First-principles data

GaSbO$_4$ (C2/m, no. 12), constrained to the ScSbO$_4$ lattice | r2SCAN | calculated smallest direct gap: 1.337 eV
calcite-type MgCO$_3$ | HSE06@PBE | calculated smallest direct gap: 7.659 eV
NaYSeTe (I2$_1$2$_1$2$_1$, no. 24), (001) in-plane biaxial strain of +0.8% | HSEsol | calculated smallest direct gap: 3.067 eV
ordered LiGa$_{0.5}$Al$_{0.5}$O$_2$ (I-4, no. 82) | r2SCAN | calculated smallest direct gap: 4.929 eV
Cs$_2$HgGeSe$_4$ (I-42m, no. 121) | HSE06 | calculated smallest direct gap: 2.602 eV
Ca$_3$PbS$_4$ (P4/mmm, no. 123) | DD-RSH-CAM | calculated smallest direct gap: 1.917 eV
MgHgZn2Te4 (P3m1), -2% biaxial strain in the (0001) plane | r2SCAN | calculated smallest direct gap: 0.892 eV
SrBa3S4 (P4/mmm) | vdW-DF | calculated smallest direct gap: 2.576 eV
cubic antiperovskite K$_3$AuO | BLYP+D3(BJ) | calculated smallest direct gap: 0.519 eV
ZrS2 (R-3m), +1.5% biaxial strain in the (0001) plane | vdW-DF2 | calculated smallest direct gap: 1.357 eV
Ca5Se4Te (I4/m), -2% biaxial strain in the (001) plane | r²SCAN+D3(BJ)-ATM | calculated smallest direct gap: 2.765 eV
stannite-type Cu$_2$CdSnTe$_4$, +1.5% [100] uniaxial strain | r²SCAN+rVV10 | calculated smallest direct gap: 0.153 eV
CsScCdBr$_6$ (P312, no. 149) | evGW0@r²SCAN | calculated smallest direct gap: 6.310 eV
LuTiNO2 (I212121) | TASK | calculated smallest direct gap: 2.243 eV
CuAl3P2Se2 (P-4m2), +1% biaxial strain in the (001) plane | r2SCAN | calculated smallest direct gap: 1.184 eV
Pb$_7$S$_2$Se$_2$Te$_3$ (R-3m, no. 166) | HSE12 | calculated smallest direct gap: 1.097 eV